Simulation summary

According to r2SCAN meta-GGA, Ba2Gd2Co6Si6I (space group I4/mmm) has a max. atomic moment of 7.11 μB, a Js of 0.00 T, an absolute spin polarisation at the Fermi level of 0.00 % and a FM stabilisation energy against the most favourable competing order of -25 meV per magnetic atom.
At the r2SCAN meta-GGA level, Nb14Pd7Mo8Se8S32 (space group R3m) (remark: the magnetic order is undecided) shows a max. atomic moment of 0.94 μB, a Js of 0.02 T, an absolute spin polarisation at the Fermi level of 40 % and a FM stabilisation energy against the most favourable competing order of 1 meV per magnetic atom.
According to r2SCAN meta-GGA, V3Mn5Si16 (space group P21/m) (remark: the magnetic order is undecided) has a max. atomic moment of 1.30 μB, a Js of 0.08 T, an absolute spin polarisation at the Fermi level of 74 % and a FM stabilisation energy against the most favourable competing order of 3 meV per magnetic atom.
At the r²SCAN+U level, the potassium copper tungsten oxide KCu7W8O32 (space group C2) (remark: the magnetic order is undecided) shows a max. atomic moment of 1.01 μB, a Js of 0.04 T and a FM stabilisation energy against the most favourable competing order of -5 meV per magnetic atom.